DFT-LDA run on MnFe6Co [I4/mmm] (remark: doubtful: it includes the strain energy of another functional's geometry) finished: E_rel (reference: P4/mmm ordering, 0% unlike pairs) = 13.44 meV per atom